Σ11 (110)/(-7 -7 12)[1-10] asymmetric tilt grain boundary in bcc W by DFT (r2SCAN) (remark: not checked against measurements) → work of separation 4.57 J/m²
CH3O overlayer on Rh(211), surface cell area 1.07 nm² by optB88-vdW//rev-vdW-DF2 (remark: the surface itself rearranges; lies above a mixture of thinner and denser layers in rev-vdW-DF2) → mean formation energy per adsorbate (11.2 per nm², against CH4(g), H2O(g) and H2(g)) 1.28 eV
Ru(0001) (clean surface), reaction [C4H9S]* + Hf(OtBu)4 → OtBu* + [C4H9S]Hf(OtBu)3 (Hf(OtBu)4 = tetrakis(tert-butoxo)hafnium) at a full inhibitor layer of butanethiol (bound by BuSH → C4H9S* + ½ H2; 5.7 per nm²), 1.57 nm² supercell by rev-vdW-DF2//r²SCAN+rVV10 (remark: not checked against measurements; a surface atom is drawn up, over an unknown barrier; an inhibitor lifts off the surface, over an unknown barrier; from a constrained structure, not a true saddle) → transition-state energy (relative to the separated reactants) 7.83 eV, activation barrier (from the adsorbed state) 8.49 eV
hydroxylated bixbyite In2O3(111), with 3.4 bridging OH per nm², after replacing 3.4 OH per nm² by Br, removal of one surface atom as InBr3(g), 1.78 nm² surface cell by rev-vdW-DF2//r²SCAN+rVV10 (remark: not checked against measurements; an upper bound) → removal energy (at the easiest site found, with any ligands taken from the surface) 4.84 eV
OsMo2B2 (space group No. 58), geometry optimized at the r²SCAN level, axis convention c < a < b by DFT (PBEsol) → mean Fermi velocity 3.50 ×10⁵ m/s
gas-phase dissociative electron attachment e⁻ + InCl2(OMe) → InCl(OMe) + Cl⁻ by r²SCAN-D4//ωB97X-D3(BJ) (remark: not checked against measurements) → thermochemical threshold energy at 0 K 0.03 eV
an isolated pair of neutral Cl and Se atoms, lowest electronic state found, spin-unrestricted by scalar-relativistic r²SCAN → expectation value of S² (1.1 Å apart) 0.76, expectation value of S² (1.2 Å apart) 0.76, expectation value of S² (1.3 Å apart) 0.76, expectation value of S² (1.4 Å apart) 0.76, expectation value of S² (1.5 Å apart) 0.76, expectation value of S² (1.6 Å apart) 0.76
Ca-doped m-HfO2 (P21/c), 3.12 cat% Ca, with 1.56% compensating O vacancies, Hf31CaO63 SQS supercell, one configuration, matched to the polar phase's (001) plane at -1% biaxial strain, own lowest-energy orientation by r²SCAN+rVV10 → monoclinic angle 98.4 degrees, volume per cation site 33.78 Å³, mean in-plane stress (positive if tensile) -5.4 GPa
bare a-InGaZnO4, O atom (bonded to C, and to Zn of the surface) of intact adsorbed dicobalt hexacarbonyl tert-butylacetylene, at a coverage of 0.86/nm² by PBEsol ΔSCF on r²SCAN+rVV10 geometries (remark: its lab check passed, but had no case like this; one small patch, and a learned potential made the glass) → core-level O 1s binding energy (from the vacuum level of the adsorbate-free surface, calibrated to one measured line) 539.58 eV, core-level O 1s binding-energy shift (relative to the substrate's own line) 3.50 eV
carbon (space group No. 227), O on a lattice site (OC), -1 charge state, S = 1/2, symmetry close to Cs by PBEsol on HSE06 geometries → net spin on all the C atoms 0.91 electrons, net spin on all the O atoms 0.09 electrons
GaN (P63mc) at a doping level of 2.7×10²¹ cm⁻³ (6.25% substitution of Ga by Mg), periodically repeated neutral dopants, lattice constants fixed at the undoped r2SCAN values, no SOC by DFT (r2SCAN) (remark: the same calculation in HSE06 missed its lab check) → computed change in the band gap on doping (between the host-like band edges) 0.079 eV
gas-phase reaction SCl2 → SCl + Cl by a collision-limit estimate on PBE0-D3(BJ) (remark: not checked against measurements) → log10 of an upper bound on the high-pressure rate constant in s⁻¹ (200 °C) -12.1, log10 of an upper bound on the high-pressure rate constant in s⁻¹ (300 °C) -7.1, log10 of an upper bound on the high-pressure rate constant in s⁻¹ (400 °C) -3.7
Si(111):H with a single H on every topmost Si atom, C atom (in C5H9O2; bonded to 2 C and O) of reacted acetylacetone (enol) (turned into C5H9O2 (with H from the slab, on Si)), at a coverage of 0.87/nm² by HSE06 ΔSCF on r²SCAN+rVV10 geometries (remark: not checked against measurements; other products may be lower) → core-level C 1s binding-energy shift (relative to C bonded to O and 2 C in gaseous Hacac, 1.31, 1.38 and 1.49 Å from its heavy neighbours) -2.17 eV
titanium nitride (space group No. 225), (111) biaxial tension, equal in-plane strains, zero out-of-plane normal stress by RPBE (remark: past the first instability in r2SCAN) → mean in-plane true stress (at 20% biaxial strain) 47.7 GPa
amorphous In-Ga-Zn oxide (In:Ga:Zn = 3:1:2), O atom (bonded to 3 In and 1 Zn; 2.70 Å from the defect) at interstitial H (charge -1; as H on metal; nearest metals Zn at 1.8 Å, In at 1.8 Å, Ga at 2.3 Å, Zn at 2.6 Å and In at 3.5 Å) by HSE06 on r²SCAN geometries (remark: such values missed their lab check; a learned potential made the glass; usually not the lowest form at this charge) → quadrupole coupling C_Q of ¹⁷O -2.07 MHz
hydroxylated monoclinic ZrO2(-111), with 4.5 bridging OH per nm², reaction C4H12NOSi* + H2O → C4H13NOSi + OH* at a full inhibitor layer of bis(dimethylamino)dimethylsilane (bound by SiMe2(NMe2)2 + H* → SiC4H12N* + C2H7N; 2.3 per nm²), 1.33 nm² cell, gas at 10 Pa by transition-state theory on optB88-vdW//r²SCAN+rVV10 (remark: r2SCAN+rVV10 missed its lab check on layers' densities and losses; a higher saddle may lie on the way) → log10 of the net rate per site in s⁻¹, ignoring competing reactions (150 °C) -6.2, log10 of the net rate per site in s⁻¹, ignoring competing reactions (250 °C) -4.5, log10 of the net rate per site in s⁻¹, ignoring competing reactions (350 °C) -3.7, log10 of the net rate per site in s⁻¹, ignoring competing reactions (450 °C) -3.1
bcc Mo(110) / Mo-terminated A15 Mo3Si(001) junction, written bottom/top, 20:6 surface unit cells matched, mismatch strain up to 2%, each crystal twisted by 10° from the previous one (close-packed rows) by PBEsol + Landauer transport (remark: the same calculation in r2SCAN missed its lab check on sharp joins of pure metals; an idealized interface; may not be converged) → specific resistance 1.40 fΩ m², mean electron reflection probability (incident from the lower Mo) 65.6 %, mean electron reflection probability (incident from the upper Mo3Si) 48.5 %, Landauer conductance per area 0.4086 ×10¹⁵ S/m²
amorphous SiO2 with 4.1 OH per nm², reaction O-[C2H6ClSi]* + MoO2Cl2 → O-MoOCl2(O[C2H6ClSi])* at a full inhibitor layer of dichlorodimethylsilane (bound by SiMe2Cl2 + H* → SiC2H6Cl* + HCl; 2.8 per nm²), 1.45 nm² cell, gas at 10 Pa by transition-state theory on optB88-vdW//r²SCAN+rVV10 (remark: not checked against measurements; one patch of a glass that a learned potential made; the product can fall back, so it assumes a further step that takes 1 s; the slab has a lower form; with estimated vibrations) → log10 of the net rate per site in s⁻¹, ignoring competing reactions (250 °C) -11.2, log10 of the net rate per site in s⁻¹, ignoring competing reactions (400 °C) -10.6, log10 of the net rate per site in s⁻¹, ignoring competing reactions (550 °C) -11.2
full-Heusler Ga2RhLi by LAK (remark: not checked against measurements) → Fermi surface area summed over both spins 37.0 Å⁻², mean Fermi velocity 9.77 ×10⁵ m/s, density of states at the Fermi level 0.330 states/(eV atom)
polar orthorhombic (Pca21) HfO2 with Sn on 25% of the cation sites, unstressed, disorder represented by a single Hf24Sn8O64 quasirandom cell by r²SCAN+rVV10 (remark: not checked against measurements) → Hill bulk modulus 125 GPa, Hill shear modulus 99 GPa
β-Si3N4(0001) with NH2 and NH coverages of 6.0 and 6.0 nm⁻², band of the scissor of NH2 bonded to Si (6 modes per cell) at the reacting site before the step N-MoF5* + NH3 → N-MoF4(NH2)* + HF (earlier: MoF6 binds at N-H and loses F as HF; one surface proton had also moved), cell area 1.5 nm² by rev-vdW-DF2 (remark: not checked against measurements) → infrared intensity (per cell, field normal to the surface) 140 km/mol
SiH(CH3)3 adsorbed on Ni(111) by rev-vdW-DF2 (remark: this method missed its lab check) → adsorption energy (negative if bound) -0.41 eV, formation energy (against CH4(g), SiH4(g) and H2(g)) 0.27 eV
gas-phase dissociative electron attachment e⁻ + nBuSH → CH3CH2CH2CHSH + H⁻, parent molecule: 1-butanethiol by ωB97M-V//ωB97X-D3(BJ) (remark: not checked against measurements) → thermochemical threshold energy at 0 K 3.20 eV
gaseous ScCl3(NH3), name: amminetrichloroscandium by ωB97X-D3(BJ) → zero-point energy 1.152 eV, lowest harmonic wavenumber 50 cm-1, highest harmonic wavenumber 3602 cm-1
the gas-phase dissociative ionization e⁻ + CH2NHMe → NHMe + CH2⁺ + 2 e⁻, parent molecule: methylaminomethyl radical by ωB97M-V//ωB97X-D3(BJ) (remark: not checked against measurements) → thermochemical threshold energy at 0 K 14.55 eV
a 3-layer stack of WSe2 in AbA BcB AbA stacking, sites lettered from the bottom, anions in capitals, doped by two symmetric gates, carriers at 300 K, atoms held fixed by r²SCAN+rVV10 (remark: not checked against measurements) → share of the carriers on layer 1 from the bottom with 3×10¹³ holes per cm² 0.24, share of the carriers on layer 2 from the bottom with 3×10¹³ holes per cm² 0.52, share of the carriers on layer 3 from the bottom with 3×10¹³ holes per cm² 0.24, share of the carriers on layer 1 from the bottom with 1×10¹³ holes per cm² 0.21, share of the carriers on layer 2 from the bottom with 1×10¹³ holes per cm² 0.58, share of the carriers on layer 3 from the bottom with 1×10¹³ holes per cm² 0.21
CH3 adsorbed on Al/Ni-terminated NiAl(110) precovered with 8.5 CO per nm², 0.94 nm² cell by rev-vdW-DF2 → shortest bond from adsorbate C to surface Al 2.03 Å, longest C-H bond length within the adsorbate 1.10 Å
amorphous In-Zn-O with In:Zn = 1:5, O atom (neighbours In at 2.12 Å (which has 4 O), In at 2.13 Å (6 O), In at 2.15 Å (5 O); 2.91 Å from the defect) at an O vacancy (charge +1; the missing O was bonded to 1 In and 3 Zn; nearest metals Zn at 2.0 Å, In at 2.0 Å, Zn at 2.3 Å, Zn at 2.4 Å and Zn at 3.6 Å) by LAK on r²SCAN geometries (remark: not checked against measurements; a learned potential made the glass; this form is never the stable one in HSE06) → isotropic ¹⁷O hyperfine coupling -42.4 MHz, principal ¹⁷O hyperfine value (smallest in size) -29.8 MHz, principal ¹⁷O hyperfine value (middle in size) -30.2 MHz, principal ¹⁷O hyperfine value (largest in size) -67.1 MHz
aluminum nitride (space group No. 186), shear displacement of 1/3[1-100] across the (0001) slip plane, slip between the narrowly spaced planes (glide set), 10×10²⁰ conduction electrons per cubic centimetre by DFT (r2SCAN) (remark: not checked against measurements) → unstable stacking fault energy (relaxed only along the normal) 2272 mJ/m², fraction of the slip at the energy's maximum (relaxed only along the normal) 0.5, greatest restoring stress (relaxed only along the normal) 40.67 GPa, fault energy after the whole slip (relaxed only along the normal) -19.6 mJ/m²
Fe(C4H6)(CO) + CO dissociation channel of the isolated Fe(C4H6)(CO)2 molecule, ligand: butadiene by B2GP-PLYP-D3(BJ)//ωB97X-D3(BJ) (remark: not checked against measurements; a ground state's spin is unsure; spin-contaminated) → bond dissociation energy at 0 K 1.12 eV
isolated O⁰–As⁰ atom pair, lowest state found, head-on (180° c.m. scattering), c.m. energies by scalar-relativistic LDA (remark: not checked against measurements) → distance of closest approach (at 1000 eV) 0.403 Å, distance of closest approach (at 3000 eV) 0.259 Å
C2H4 adsorbed on Si-terminated Mo5Si3(110) by detailed balance with unit sticking on RPBE//rev-vdW-DF2 (remark: the same calculation in rev-vdW-DF2 missed its lab check on binding energies) → log10 of the desorption rate constant in s⁻¹ (200 °C) 7.7, log10 of the desorption rate constant in s⁻¹ (300 °C) 9.2, log10 of the desorption rate constant in s⁻¹ (400 °C) 10.3